Computed values

With PBEsol ΔSCF on r2SCAN+rVV10 geometries, we obtain for an S atom (in F4S; bonded to 4 F) of reacted SF6 (split into F4S (on La) and 2 × F (on La)) on bare hexagonal La2O3(0001) (coverage 0.83 per nm²) (remark: its lab check passed, but had no case like this; other products may be lower; a little less sure, as it converged slowly; functionals disagree widely) a core-level S 2p3/2 binding energy (from the vacuum level of the adsorbate-free surface, calibrated to one measured line) of 174.16 eV. Calculations on the band of the O-H stretch of hydrogen-bonded OH bonded to Si (the lower in wavenumber of 2 such; one mode per cell) at the reacting site after the step O-H* + Hf(NMe2)4 → O-Hf(NMe2)3* + HNMe2 on β-Si3N4(0001) with 6.0 OH and 6.0 NH per nm² (1.5 nm² cell) with r2SCAN+rVV10 (remark: the product may have lower forms) yield a mean length of the stretching bonds of 0.978 Å, a Cartesian force constant between the bond's two atoms (along the bond) of 40.9 eV/Å² and a hydrogen-bond length from H to N of 1.91 Å. With r2SCAN ΔSCF, we obtain for the nearest metal to an H on metal at an O vacancy holding one H (charge -1; with two electrons trapped on metals) in non-crystalline In–Ga–Zn oxide with [In]:[Ga]:[Zn] = 1:1:2 (remark: not checked against measurements; a learned potential made the glass; most sites may ionize in a larger cell; some sites include a lasting rearrangement of the glass; most sites are probably less stable than at charge +1) a scatter (1σ) of the core-level Ga 2p binding-energy shift (over 10 sites where that is Ga) of 0.24 eV. Calculations on the Lu–Ta complex ($\mathrm{Lu_{Hf}}$–$\mathrm{Ta_{Hf}}$) in m-hafnium dioxide (charge 0) with r2SCAN (remark: such values missed their lab check) yield an initial-state O 1s binding-energy shift from the perfect crystal (one atom 2.9 Å from the defect's centre, the higher in value of 2 sorts there) of 0.30 eV, an initial-state O 1s binding-energy shift from the perfect crystal (one atom 3.0 Å from the defect's centre) of -0.11 eV, an initial-state O 1s binding-energy shift from the perfect crystal (one atom 3.3 Å from the defect's centre) of -0.27 eV, an initial-state O 1s binding-energy shift from the perfect crystal (one atom 3.7 Å from the defect's centre) of 0.23 eV, an initial-state O 1s binding-energy shift from the perfect crystal (one atom 3.8 Å from the defect's centre) of -0.23 eV and an initial-state O 1s binding-energy shift from the perfect crystal (one atom 4.0 Å from the defect's centre) of 0.32 eV. With rev-vdW-DF2, we obtain for an ordered monolayer of the carboxylic acid C8H8O2 (R-COOH → RCOO* + H*, R = benzyl, H* on a surface anion) on pristine (10$\bar{1}$0) face of GaN (3.04 molecules per nm², 1 per cell) (remark: this kind of calculation missed its lab check; such tilts were far too large) a tilt of the tails from the surface normal of 72 degrees. Calculations on interstitial H near the interface of SiO2 on relaxed Si0.75Ge0.25(001) (5.8 Å into the amorphous SiO2 from interface 2, bonded to 1 O at charge +1, bonded to 1 Si at charge -1) with HISS (remark: one site in one model; a metastable level in HSE06; its depth differs with its charge; the same calculation in HSE06 missed its lab check) yield a transition level above valence band of Si0.75Ge0.25 (0/-1) of 0.14 eV. Calculations on an Ir substitutional on In ($\mathrm{Ir_{In}}$) in bixbyite indium sesquioxide (charge +2, spin 1, on the In site with 6 O at a mean 2.18 Å, about Ci symmetry, nucleus: In with 6 O at 2.10 to 2.37 Å, 3.37 Å from the atom with the most spin, mean of 2 alike) with PBEsol on HSE06 geometries yield a quadrupole coupling eQVzz/h of ¹¹⁵In of -158 MHz and a net spin on the atom (in its Voronoi cell) of 0.014 electrons. Calculations on B at a vacancy trap site in tetragonal elemental tantalum (space group P4$_{2}$/mnm) (the lowest of the inequivalent Ta sites, B next to 10 Ta) with r2SCAN+rVV10 on rescaled r2SCAN geometries (remark: not checked against measurements) yield a binding energy of interstitial B to the vacancy (positive if they attract, without zero-point energy) of 1.90 eV and a binding energy of interstitial B to the vacancy (positive if they attract, with zero-point energy from r2SCAN) of 1.96 eV.